- CsW4Ni20Cu4Te4 (P4/mmm, #123): r2SCAN+rVV10 shear modulus 31 GPa, Young's modulus 81 GPa
- Be2GaSi2N5 (C2221): r2SCAN meta-GGA density ρ 3.98 g/cm^3, energy above the convex hull of competing phases 38 meV/atom, crystal binding energy relative to isolated atoms 5.57 eV atom⁻¹
- LaRhSi2 (Cmcm, #63): r2SCAN meta-GGA density ρ 6.40 g/cm^3, energy above the convex hull of competing phases 5 meV/atom, crystal binding energy relative to isolated atoms 5.66 eV atom⁻¹, DOS at E_F 0.48 per eV per atom
- Ag3Mg2TaO6 (C2/m, #12): r2SCAN meta-GGA density ρ 7.01 g/cm^3, energy above the convex hull of competing phases -28 meV/atom, crystal binding energy relative to isolated atoms 5.09 eV atom⁻¹
- La16MnIr7O48 (P-1, #2): HSE06 hybrid DFT theoretical band-gap energy 0.0 eV
- Zr2MoC3 (C2/m, #12), (131) face: r2SCAN meta-GGA E_surf 1.4 J m-2
- Zr2Ta4Ni6Al (R-3m, #166): r2SCAN meta-GGA E_f -0.4 eV atom⁻¹
- NiAl2GeO6 (R3), (11-26) surface: r2SCAN+U E_surf 1.8 J m-2
- La6WO12 (R-3, #148): r2SCAN meta-GGA E_f -3.5 eV atom⁻¹; vs experimental value: La6WO12 (phase not stated): formation enthalpy = -6412 kJ/mol
- Sr5O4 (P4/nmm, #129): r2SCAN+rVV10 density ρ 4.64 g/cm^3, energy above the convex hull of competing phases 66 meV/atom, crystal binding energy relative to isolated atoms 4.98 eV atom⁻¹, DOS at E_F 0.09 per eV per atom
- orthorhombic Cu2GeSe3 (Imm2): r2SCAN meta-GGA energy cost of the most favourable interchange of two atoms of different species 1.17 eV
- ordered CdTe0.5S0.5 (P3m1, #156): r2SCANh magnetization M 0.0 μB per atom
- Pt2AgAu3 (Amm2, #38), (100) face, slab: large: the study of adsorption in BEEF-vdW (on RPBE's structures) σ(E_ads) of OH from the BEEF-vdW ensemble 0.18 eV, σ(E_ads) of OOH from the BEEF-vdW ensemble 0.33 eV, σ_BEEF-vdW(ΔE_ads(OH) − ΔE_ads(OOH)) 0.17 eV
- Mg2Si2AsP3 (C2): r2SCAN meta-GGA (remark: no self-trapped carrier was found) self-trapping energy of the hole polaron 0.00 eV
- RuIrZn6 (P-3m1, #164), (0001) face: the study of adsorption in HSE06+D4 (starting from r2SCAN's structures) HSE06+D4 adsorption energy of carbon 3.93 eV, HSE06-D4 adsorption energy of CH3 0.67 eV, E_ads(C) − E_ads(CH3) (HSE06+D4) 3.26 eV
- LiGd7Cu15TaO32 (P1): r2SCAN+U (remark: the magnetic order is undecided) magnetization M 0.8 μB per atom